Calculated properties

formula  case  theory  remark  net spin moment [μB]
F (one atom) on suspended Stone-Wales-defective graphene  at the transition state for passing through  RPBE-D3(0) on r²SCAN+rVV10 geometries  bonds of the sheet break open  0.99